Calculated properties

We ran PBEsol+U+D3(BJ) on monoclinic Rb₄CuAu₃O₈ (Cm, #8) (remark: doubtful: it includes the strain energy of another functional's geometry) and found that its ΔH_mix relative to RbCuO₂ (Cmcm) and RbAuO₂ (Cmcm) is 5.242 meV per atom.